DFT results

r²SCAN predicts that NaSr3PtO6 (sodium strontium platinum oxide) (R-3c, no. 167) has a V/N of 14 Å³ per atom.
r2SCAN+rVV10 predicts that Na8Sb2S (C2/m, no. 12) has a V/N of 26 Å³ per atom.
r²SCAN gives CaPdNpSe3 (calcium palladium neptunium selenide) (P21/m, no. 11) a V/N of 25 Å³ per atom.
r2SCAN+rVV10 gives NpHI6 (C2/m) a V/N of 39 Å³ per atom.